| Formula | Space group | Case | Functional | N(E) within ~0.4 eV of EF [states/eV per atom] |
|---|---|---|---|---|
| AgSbTe2 | P-3m1 | neutral Ag-on-Sb antisite (site 2 of 2), 36-atom cell | HSE06 hybrid DFT | 0.352 |